Simulation summary

r2SCAN+U gives Sr2CoFeO6 (No. 139) an ω_p of 2.24 eV, a √⟨v_F²⟩ of 4.40 ×10⁵ m/s, a product of electrical resistivity ρ and carrier mean free path λ of 48.3 ×10⁻¹⁶ Ω m², a lowest Drude plasma frequency of 2.06 eV, a max. plasma freq. of 2.56 eV and a product of bulk resistivity and mean free path (ρ_0λ) along the optimal axis of 38.7 ×10⁻¹⁶ Ω m².

DFT-r2SCAN gives SrLaIn (No. 194) an ω_p of 0.89 eV, a √⟨v_F²⟩ of 3.45 ×10⁵ m/s, a product of electrical resistivity ρ and carrier mean free path λ of 230 ×10⁻¹⁶ Ω m², a lowest Drude plasma frequency of 0.87 eV, a max. plasma freq. of 0.93 eV and a product of bulk resistivity and mean free path (ρ_0λ) along the optimal axis of 193 ×10⁻¹⁶ Ω m².

DFT-r2SCAN gives NdCrOSe2 (No. 12) an ω_p of 0.70 eV, a √⟨v_F²⟩ of 2.15 ×10⁵ m/s, a product of electrical resistivity ρ and carrier mean free path λ of 277 ×10⁻¹⁶ Ω m², a lowest Drude plasma frequency of 0.49 eV, a max. plasma freq. of 0.86 eV and a product of bulk resistivity and mean free path (ρ_0λ) along the optimal axis of 233 ×10⁻¹⁶ Ω m².

DFT-r2SCAN gives Ti3Pd (No. 223) an ω_p of 3.14 eV, a √⟨v_F²⟩ of 2.64 ×10⁵ m/s, a product of electrical resistivity ρ and carrier mean free path λ of 13.9 ×10⁻¹⁶ Ω m² and a degree of spin polarization of the current of 13 %.

DFT-r2SCAN predicts that Cs3Rb3AlF8 (R-3m) has an ω_p of 0.81 eV, a √⟨v_F²⟩ of 2.28 ×10⁵ m/s, a product of electrical resistivity ρ and carrier mean free path λ of 189 ×10⁻¹⁶ Ω m², a lowest Drude plasma frequency of 0.67 eV, a max. plasma freq. of 0.87 eV and a product of bulk resistivity and mean free path (ρ_0λ) along the optimal axis of 161 ×10⁻¹⁶ Ω m².

DFT-r2SCAN gives Rh2PtSn2 (No. 36) an ω_p of 3.09 eV, a √⟨v_F²⟩ of 3.93 ×10⁵ m/s, a product of electrical resistivity ρ and carrier mean free path λ of 21.9 ×10⁻¹⁶ Ω m², a lowest Drude plasma frequency of 2.48 eV, a max. plasma freq. of 3.39 eV and a product of bulk resistivity and mean free path (ρ_0λ) along the optimal axis of 19.1 ×10⁻¹⁶ Ω m².

DFT-r2SCAN gives ZrW3Fe8 (P3m1) an ω_p of 2.27 eV, a √⟨v_F²⟩ of 1.65 ×10⁵ m/s, a product of electrical resistivity ρ and carrier mean free path λ of 19.0 ×10⁻¹⁶ Ω m², a lowest Drude plasma frequency of 2.09 eV, a max. plasma freq. of 2.36 eV and a product of bulk resistivity and mean free path (ρ_0λ) along the optimal axis of 18.0 ×10⁻¹⁶ Ω m².

DFT-r2SCAN predicts that Hf2MoGa5 (No. 139) has an ω_p of 5.09 eV, a √⟨v_F²⟩ of 6.00 ×10⁵ m/s, a product of electrical resistivity ρ and carrier mean free path λ of 12.4 ×10⁻¹⁶ Ω m², a lowest Drude plasma frequency of 4.14 eV, a max. plasma freq. of 5.50 eV and a product of bulk resistivity and mean free path (ρ_0λ) along the optimal axis of 10.8 ×10⁻¹⁶ Ω m².